crystal, case, method, remark, result
N2 adsorbed on Mo(110) with an B precoverage of 23.2 nm⁻², 1.12 nm² cell, optB88-vdW//rev-vdW-DF2, the same calculation in rev-vdW-DF2 missed its lab check on clean surfaces, Ead (negative = bound) -0.58 eV; weakening of adsorption relative to the clean surface (positive if weaker) 0.92 eV
NO adsorbed on Si-terminated ZrSi2(021) (axes c < a < b), -, optB88-vdW//rev-vdW-DF2, the same calculation in rev-vdW-DF2 missed its lab check; the surface itself rearranges, "Ead (negative = bound) -2.97 eV; formation energy relative to NH3(g), H2O(g) and H2(g) 1.13 eV"
HCl adsorbed on the α-cristobalite SiO2 (101) surface (4.9 single silanols nm⁻²), "coverage 0.61 per nm², intact", r²SCAN+rVV10, this method missed its lab check, "energy of adsorption, negative when adsorption is favorable -0.43 eV"
"AlMe3 adsorbed on amorphous Si2N2O with 1.7 NH2, 3.4 OH and 3.4 NH per nm²", "coverage 0.85 per nm², intact", r²SCAN+rVV10, "not checked against measurements; one small patch, and a learned potential made the glass; counts from the monomer, though the vapour can be largely dimers; the surface is metastable, as it has a lower form", "energy of adsorption, negative when adsorption is favorable -1.43 eV"